Calculated properties

According to transition-state theory on r2SCAN+rVV10, the etch step H2O2(g) → OH (on its neighbour Si) + OH (on the site's own Si), with the surface's Si-Si (the named bond) parted, which frees SiF3(OH) (the first reaction of H2O2 near the Si-Si back bond of (*Si)SiF3; once the site has reacted with 2 HF) on mono-H-terminated Si(111), one H per top-layer Si (1.15 nm² surface cell) (remark: this method missed its lab check on barriers; another bond may react more easily) has a log10 of the reaction rate per free site (s⁻¹) from the gas at 1 Torr and 25 °C of -5.1, a log10 of the reaction rate per free site (s⁻¹) from the gas at 1 Torr and 250 °C of -2.1, a log10 of the reaction rate per free site (s⁻¹) from the gas at 1 Torr and 600 °C of -0.3, a log10(k/s⁻¹) from the adsorbed state at 25 °C of 0.8, a log10(k/s⁻¹) from the adsorbed state at 250 °C of 5.6 and a log10(k/s⁻¹) from the adsorbed state at 600 °C of 8.1. At the transition-state theory on HSE06-D3(BJ)//r2SCAN+rVV10 level, the reaction O-AlMeCl* + H2O → O-AlCl(OH)* + CH4 (co-reactant's ligand exchange; following O-H* + AlMe2Cl → O-AlMeCl* + CH4; the grafted Al is bonded to one O and one OH of the surface) on α-cristobalite SiO2(101) surface with a single-silanol density of 4.9 nm⁻² (1.63 nm² surface cell) (remark: r2SCAN+rVV10 missed its lab check on barriers) shows a log10 of the reaction rate per free site in s⁻¹ from the gas at 1 Torr and 300 °C of 0.7, a log10 of the reaction rate per free site in s⁻¹ from the gas at 1 Torr and 400 °C of 0.7, a log10(k/s⁻¹) from the adsorbed state at 100 °C of -2.5, a log10(k/s⁻¹) from the adsorbed state at 200 °C of 0.5, a log10(k/s⁻¹) from the adsorbed state at 300 °C of 2.4 and a log10(k/s⁻¹) from the adsorbed state at 400 °C of 3.8.